First-principles data

DFT (LDA) predicts that the (010) surface of PtNiSi2 (space group Pmc21) (17.4 Å film) (remark: doubtful: it includes the strain energy of another functional's geometry) has a surface energy of 2.61 J/m².
PET-OMat-S (machine-learned potential) gives the (100) facet of In2AlP2As (space group Imm2, #44) (8.3 Å film) a surface energy of 0.61 J/m².
DFT (PBEsol) gives the (100) facet of La2Si3N4O3 (space group P-421m, #113) (3.9 Å film) a surface energy of 1.61 J/m².
DFT (r2SCAN) gives the (0001) surface of corundum-type In2O3 (space group R-3c) (4.9 Å film) a surface energy of 1.39 J/m².
EAM (force field) predicts that the (001) facet of intermetallic TiCu2 (space group Cmcm, #63) (8.7 Å film) has a surface energy of 1.56 J/m².
BLYP gives the (11-20) facet of ZnSnAsSb (space group R3m, #160) (4.3 Å film) (remark: doubtful: it includes the strain energy of another functional's geometry) a surface energy of 0.20 J/m².
Measurements on Fe (Im-3m) find a mean surface energy of 2.1 J/m² (generally measured just below the melting point). DFT (PBEsol) gives the (110) facet of bcc elemental iron (space group Im-3m, #229) (9.8 Å film) a surface energy of 2.93 J/m².
DFT (r2SCAN) gives the (11-20) surface of Sn2SSe (space group R-3m) (8.3 Å film) (remark: doubtful: it includes the strain energy of another functional's geometry) a surface energy of 0.12 J/m².
DFT (PBE) predicts that the (11-20) facet of lutetium yttrium oxide (LuYO3) (space group P3m1, #156) (3.6 Å film) has a surface energy of 1.19 J/m².
DFT (r2SCAN) predicts that the (010) facet of yttrium tantalum silicide (YTaSi2) (space group Pmc21, #26) (5.3 Å film) (remark: doubtful: it includes the strain energy of another functional's geometry) has a surface energy of 1.59 J/m².
DFT (PBEsol) predicts that the (101) surface of rutile GeO2 (space group P42/mnm) (9.7 Å film) has a surface energy of 1.60 J/m².
DFT (r2SCAN) predicts that the (110) surface of anatase IrO2 (space group I41/amd) (6.8 Å film) has a surface energy of 1.82 J/m².